Calculated properties

We ran r²SCAN on interstitial H in 3C-SiC in F-43m (3C polytype, charge +1, Cs symmetry) and found that its hydrogen–carbon bond distance in the defect center is 1.114 Å and its total magnetic moment (spin contribution) is 0 μB.